Calculated properties

Within hybrid DFT (HSE06), the H-decorated V_O near the interface between the (001) face of monoclinic HfO₂ and amorphous SiO₂ (defect depth 1.5 Å from interface 1, host m-HfO₂) (remark: one site in one model; the defect moves or rebonds away from this site; the passivant doesn't stay bonded at the defect; its depth differs with its charge; not checked against measurements) is found to have a binding energy (positive if bound) relative to interstitial H 4.7 Å into the monoclinic HfO2 (Fermi level at the VBM of monoclinic HfO2) of 0.13 eV and a binding energy (positive if bound) relative to interstitial H 4.7 Å into the monoclinic HfO2 (Fermi level at mid-gap of monoclinic HfO2) of 0.13 eV.